DFT results

formula & space group & method & remark & bulk modulus K [GPa] \\
\hline
Ti$_6$Ga$_2$C & Fm$\bar{3}$m & MACE-MPA-0 (machine-learned potential) & - & 140 \\
Ti$_2$Al$_3$ & Fdd2 & PET-OMAD-S (machine-learned potential) & - & 105 \\
Ca$_2$MgS$_3$ & P$\bar{3}$m1 & PET-MAD-S 1.6 (machine-learned potential) & - & 66 \\
SnSb$_2$O$_6$ & C2/c & DFT (PBEsol) & doubtful: differences from other cells or methods may come from unequal k-meshes, smearings or other settings & 101 \\
MgZnSi$_2$Sb$_4$ & I$\bar{4}$ & DFT (PBEsol) & - & 51 \\
Mg$_5$OTe$_4$ & I$\bar{4}$m2 & DFT (PBEsol) & - & 46 \\
Y$_2$MnNi$_3$Ge$_4$ & C222 & PET-OMat-S (machine-learned potential) & - & 105 \\
Sc$_5$AlN$_6$ & Cmmm & HSE06 hybrid DFT & - & 220 \\